Crystal  Symmetry  System  Theory  Strain-induced change in total energy [meV atom⁻¹]  Direction-averaged in-plane stress σip (positive for tension) [GPa]
cubic ZnNbF6  No. 225  (001) in-plane biaxial strain of -1.5%  r²SCAN  5.936  -3.793